TlHf5N4 [R-3m], (0001) surface
functional: r²SCAN
specific surface energy: 1.54 J m⁻²

PtCuAl4 [No. 123]
functional: r²SCAN, from the Fermi surface
mean plasma energy ħω_p: 7.44 eV

Ba6Sc2Ga4O15 [No. 9]
functional: r²SCAN
formation enthalpy: -2.80 eV per atom

Ge2As2Se5 [No. 164]
functional: derived from HSE06, and from the study of doping limits (r²SCAN+rVV10, against HSE06's band edges)
width of the Fermi-level window between the doping limits: -0.60 eV

NaSn2Te3 [C2/m]
functional: r²SCAN+rVV10
atomic volume: 30.5 Å³ per atom

Mn2SiS4 olivine
functional: r²SCAN+rVV10
crystal elongation from the Wulff construction: 1.09
Wulff shape flatness: 1.27
Wulff area fraction of the main facet family: 32 %
average surface energy of the equilibrium crystal shape: 0.60 J m⁻²
5 nm particle formation energy: -0.881 eV per atom
sphericity Ψ of the equilibrium particle shape: 0.92

Hg3S2F2 [No. 199]
functional: r²SCAN+rVV10
formation enthalpy: -0.92 eV per atom

HgCd4S5 [R3m]
functional: r²SCAN+rVV10
bulk modulus: 63 GPa

ZnAlPSe [No. 160], Ni atom occupying an Al lattice site (Ni_Al)
functional: r²SCAN, against HSE06's band edges
position of the defect's donor level below E_CBM: 2.90 eV
EA − EV: 1.16 eV
min(ET − EV, EC − ET) for the deepest defect level: 1.16 eV

pyrophyllite dehydroxylate (Al2Si4O11)
functional: HSE
calculated direct band gap: 6.13 eV

Zr5N2 [No. 15], (31-1) slab
functional: GGA-PBEsol
specific surface energy: 2.21 J m⁻²

Mo2Ga2C [No. 164]
functional: r²SCAN
atomic volume: 14.2 Å³ per atom